First-principles data

* TlAsO2 [C2/c, #15]: r2SCAN+rVV10 magnetization M 0.00 μ_B/atom
* RaRhGe [Pnma]: DFT-r2SCAN magnetization M 0.00 μ_B/atom
* ZrTiC [F-43m]: DFT-r2SCAN magnetization M 0.00 μ_B/atom
* BaPb3ZnF10 [I4mm, #107]: DFT-r2SCAN magnetization M 0.00 μ_B/atom
* In3I2Br [Cmcm]: DFT-r2SCAN magnetization M 0.00 μ_B/atom
* La3AsS3 [Pnma, #62]: r2SCAN+rVV10 magnetization M 0.00 μ_B/atom
* DyPdTl [P-62m]: DFT-r2SCAN (remark: 4f moments left out) magnetization M 0.00 μ_B/atom
* ZrNi2P2 [P-3m1, #164]: DFT-r2SCAN (remark: the magnetic order is undecided) magnetization M 0.06 μ_B/atom
* Na2BaZnV2O8 [P-3m1]: DFT-r2SCAN magnetization M 0.00 μ_B/atom
* AcSi2 [P6/mmm, #191]: DFT-PBE magnetization M 0.00 μ_B/atom
* La3Fe2H13 [R3m, #160]: DFT-r2SCAN magnetization M 0.00 μ_B/atom
* LuZrPd2 [P4/mmm, #123]: DFT-r2SCAN magnetization M 0.00 μ_B/atom